First-principles data

AlCdSr (space group Imma), wavelength: 300, thickness: 10 by PBE, for the best-conducting or the mean polarisation -> ħω_p of the lowest plasmon (most conductive polarisation or polarisation average) 10.22 eV
Cu₄Na₃S₄ (space group P2/m) by r²SCAN+rVV10, for the best-conducting or the mean polarisation -> ħω_p of the lowest plasmon (most conductive polarisation or polarisation average) 1.64 eV
HfP₂ (hafnium diphosphide) (space group Pnma) by r²SCAN, for the best-conducting or the mean polarisation -> ħω_p of the lowest plasmon (most conductive polarisation or polarisation average) 20.38 eV
SrMgIn8 (space group P4/m), wavelength: 633, thickness: 10 by PBEsol, for the best-conducting or the mean polarisation -> ħω_p of the lowest plasmon (most conductive polarisation or polarisation average) 10.82 eV
Mg₁₇Sr₂ (space group R3̄m) by r²SCAN, for the best-conducting or the mean polarisation -> ħω_p of the lowest plasmon (most conductive polarisation or polarisation average) 10.37 eV
Ni₂BaS₂ (space group I4/mmm) by r²SCAN, for the best-conducting or the mean polarisation -> ħω_p of the lowest plasmon (most conductive polarisation or polarisation average) 13.11 eV
PdMgLiSi (space group F4̄3m) by r²SCAN, for the best-conducting or the mean polarisation -> ħω_p of the lowest plasmon (most conductive polarisation or polarisation average) 2.11 eV
AlHgMg₂ (space group P4/mmm) by r²SCAN, for the best-conducting or the mean polarisation -> ħω_p of the lowest plasmon (most conductive polarisation or polarisation average) 11.89 eV
Pd₃Sr₃GeP₂ (space group P6̄m2) by r²SCAN+rVV10, for the best-conducting or the mean polarisation -> ħω_p of the lowest plasmon (most conductive polarisation or polarisation average) 13.04 eV
SrCuGe (space group P-6m2) by r²SCAN, for the best-conducting or the mean polarisation (remark: above a zero of ε1 at 0.94 eV that is too damped to count) -> ħω_p of the lowest plasmon (most conductive polarisation or polarisation average) 3.11 eV
Al₃Ga₂AuMg₃ (space group P6̄2m) by r²SCAN, for the best-conducting or the mean polarisation (remark: above a zero of ε1 at 2.52 eV that is too damped to count) -> ħω_p of the lowest plasmon (most conductive polarisation or polarisation average) 14.62 eV
LuCoC2 (space group Amm2) by r²SCAN, for the best-conducting or the mean polarisation -> ħω_p of the lowest plasmon (most conductive polarisation or polarisation average) 15.68 eV
BiSrLiTe (space group I4/mmm) by r²SCAN+rVV10, for the best-conducting or the mean polarisation -> ħω_p of the lowest plasmon (most conductive polarisation or polarisation average) 2.34 eV
HgLi₂Na₅ (space group P4/mmm) by r²SCAN, for the best-conducting or the mean polarisation -> ħω_p of the lowest plasmon (most conductive polarisation or polarisation average) 6.79 eV
Sn₂Cd₂Ba (space group I4/mmm) by r²SCAN, for the best-conducting or the mean polarisation -> ħω_p of the lowest plasmon (most conductive polarisation or polarisation average) 9.96 eV
Zr₂MgCF₄ (space group R3̄m) by r²SCAN+rVV10, for the best-conducting or the mean polarisation -> ħω_p of the lowest plasmon (most conductive polarisation or polarisation average) 2.56 eV
Cu₂KS₂ (space group Pnma) by r²SCAN+rVV10, for the best-conducting or the mean polarisation -> ħω_p of the lowest plasmon (most conductive polarisation or polarisation average) 1.83 eV
NbHfB₄ (space group P6/mmm) by r²SCAN, for the best-conducting or the mean polarisation (remark: above a zero of ε1 at 2.56 eV that is too damped to count) -> ħω_p of the lowest plasmon (most conductive polarisation or polarisation average) 22.61 eV
PdSr₂SiC₆ (space group P6̄m2) by r²SCAN, for the best-conducting or the mean polarisation -> ħω_p of the lowest plasmon (most conductive polarisation or polarisation average) 16.61 eV
Cu₄ZrLi (space group F4̄3m) by r²SCAN, for the best-conducting or the mean polarisation -> ħω_p of the lowest plasmon (most conductive polarisation or polarisation average) 10.13 eV
TaScCN (space group P4/nmm), wavelength: 633, thickness: 10 by r²SCAN+rVV10, for the best-conducting or the mean polarisation -> ħω_p of the lowest plasmon (most conductive polarisation or polarisation average) 16.50 eV
Al₆BaGe₂ (space group P4/mmm), wavelength: 532, thickness: 10 by PBEsol, for the best-conducting or the mean polarisation -> ħω_p of the lowest plasmon (most conductive polarisation or polarisation average) 12.56 eV
Pb₄In₄Ba (space group I4/mmm) by r²SCAN, for the best-conducting or the mean polarisation -> ħω_p of the lowest plasmon (most conductive polarisation or polarisation average) 10.66 eV
PbNi₂Lu₂ (space group Cmmm), wavelength: 633, thickness: 10 by r²SCAN+rVV10, for the best-conducting or the mean polarisation -> ħω_p of the lowest plasmon (most conductive polarisation or polarisation average) 14.38 eV
Ti2NbSb (space group P42/mmc) by r²SCAN, for the best-conducting or the mean polarisation -> ħω_p of the lowest plasmon (most conductive polarisation or polarisation average) 19.30 eV
AlCu₃ (space group I4/mmm) by r²SCAN, for the best-conducting or the mean polarisation -> ħω_p of the lowest plasmon (most conductive polarisation or polarisation average) 17.93 eV
antiperovskite InNi₃C, wavelength: 633, thickness: 10 by PBEsol, for the best-conducting or the mean polarisation (remark: above a zero of ε1 at 1.26 eV that is too damped to count) -> ħω_p of the lowest plasmon (most conductive polarisation or polarisation average) 14.67 eV
Zr₂Hf₂B₂Cl₃ (space group R3m), wavelength: 633, thickness: 10 by r²SCAN, for the best-conducting or the mean polarisation -> ħω_p of the lowest plasmon (most conductive polarisation or polarisation average) 20.51 eV, interband onset energy (interband ε₂ = 1, best-conducting or average polarisation) 0.46 eV
TaNb2O3 (space group P4/mmm), wavelength: 633, thickness: 10 by r²SCAN, for the best-conducting or the mean polarisation -> ħω_p of the lowest plasmon (most conductive polarisation or polarisation average) 13.20 eV
NaSrAu2 (space group Fm-3m), wavelength: 633, thickness: 10 by PBEsol, for the best-conducting or the mean polarisation (remark: above a zero of ε1 at 1.63 eV that is too damped to count) -> ħω_p of the lowest plasmon (most conductive polarisation or polarisation average) 3.69 eV
ThTe₅ (space group Cmcm) by r²SCAN+rVV10, for the best-conducting or the mean polarisation -> ħω_p of the lowest plasmon (most conductive polarisation or polarisation average) 16.84 eV
CdCaLi (space group Pnma) by r²SCAN, for the best-conducting or the mean polarisation (remark: above a zero of ε1 at 3.64 eV that is too damped to count) -> ħω_p of the lowest plasmon (most conductive polarisation or polarisation average) 8.57 eV